Simulation summary

derived from Eliashberg theory (on r2SCAN's linear response, with PBEsol's spin-orbit correction) run on Sc₄OsPt₃ (Im3̄m), spin-orbit: if heavy finished: depairing current density without defects = 0.00 MA/cm²
derived from Eliashberg theory (on r2SCAN's linear response, with PBEsol's spin-orbit correction) run on HfZr₂N (Cmc2₁) finished: depairing current density without defects = 0.00 MA/cm²
derived from Eliashberg theory (on r2SCAN's linear response, with PBEsol's spin-orbit correction) run on Y₃ThP₄ (Cmmm) finished: depairing current density without defects = 0.00 MA/cm²
derived from Eliashberg theory (on r2SCAN's linear response, with PBEsol's spin-orbit correction) run on Hf2GaSb3 (P-4m2) finished: depairing current density without defects = 4.9 MA/cm²
derived from Eliashberg theory (on r2SCAN's linear response, with PBEsol's spin-orbit correction) run on ScHf2N3 (P-3m1) finished: depairing current density without defects = 44 MA/cm²
derived from Eliashberg theory (on r2SCAN's linear response, with PBEsol's spin-orbit correction) run on InSb-IV (Cmcm) finished: depairing current density without defects = 30 MA/cm²
derived from Eliashberg theory (on r2SCAN's linear response, with PBEsol's spin-orbit correction) run on η-Hf3N2 (R-3m) finished: depairing current density without defects = 0.00 MA/cm²